First-principles data

compound & system & method & remark & result \\
\hline
bare Si(001)-2×1 capped with three atomic layers of Ge & reaction SiH3CH3(g) → SiH2CH3* + H* (dissociative adsorption) at the two atoms of one dimer (bare Ge and bare Ge), periodic surface cell, 2.36 nm² & transition-state theory on HSE06-D3(BJ)//r2SCAN+rVV10 & r2SCAN+rVV10 missed its lab check on barriers & log10 of the rate constant of crossing the barrier in s⁻¹ (from the adsorbed state, 800 °C) 9.7; log10 of the rate constant of crossing the barrier in s⁻¹ (from the adsorbed state, 1000 °C) 10.2 \\
α-cristobalite SiO2(101) with 4.9 single silanols per nm² & reaction O-AlEt2* + H2O → O-AlEt(OH)* + C2H6 (co-reactant's ligand exchange; following O-H* + AlEt3 → O-AlEt2* + C2H6; the grafted Al is bonded to one O and one OH of the surface), 1.63 nm² cell & transition-state theory on ωB97M-V//r2SCAN+rVV10 & r2SCAN+rVV10 missed its lab check on barriers & log10 of the rate constant of crossing the barrier in s⁻¹ (from the adsorbed state, 400 °C) 6.1 \\
clean silicon (001) 2×1 surface with SB steps of the rebonded type & reaction AsH2C(CH3)3(g) → AsHC(CH3)3* + H* (dissociative adsorption) at the two atoms of the upper terrace's last dimer (bare Si and bare Si), periodic surface cell, 4.73 nm² & transition-state theory on RPBE//r2SCAN+rVV10 & r2SCAN+rVV10 missed its lab check on barriers; a bare dimer is flat rather than buckled in some state; other bonds change too; the steps were kept buckled, though a level form with spins is lower in some methods & log10 of the rate constant of crossing the barrier in s⁻¹ (from the adsorbed state, 400 °C) 8.3; log10 of the rate constant of crossing the barrier in s⁻¹ (from the adsorbed state, 600 °C) 9.3; log10 of the rate constant of crossing the barrier in s⁻¹ (from the adsorbed state, 800 °C) 10.0; log10 of the rate constant of crossing the barrier in s⁻¹ (from the adsorbed state, 1000 °C) 10.4 \\
β-Si3N4(0001) surface with 6.0 OH groups and 6.0 NH groups per nm² & etch step (*N)2(*NH)Si(OH) + HF(g) + HF(g) → (*N)2SiF(OH)···*NH2 + HF(g) (HF adding across the Si-N back bond (to *NH), with a second HF as the proton's relay), supercell cross-section 1.50 nm² & transition-state theory on r2SCAN+rVV10 & this method missed its lab check on barriers; a higher saddle may lie on the way; the products lie above the transition state; the surface is metastable, as it has a lower form & log10 of the rate constant of crossing the barrier in s⁻¹ (from the adsorbed state, 25 °C) -4.3; log10 of the rate constant of crossing the barrier in s⁻¹ (from the adsorbed state, 250 °C) 2.7; log10 of the rate constant of crossing the barrier in s⁻¹ (from the adsorbed state, 600 °C) 6.3 \\